Simulation summary

crystal	symmetry	system	method	nearest-neighbor distance averaged over all atoms [Å]	shortest bond length from Cu to its first coordination sphere [Å]	longest Cu–X distance (X = first-shell neighbor) [Å]
Hf4AuCu	C2/m, no. 12	(001)-plane biaxial strain: -3%, cell clamped out of plane	PBE	2.829	2.795	3.210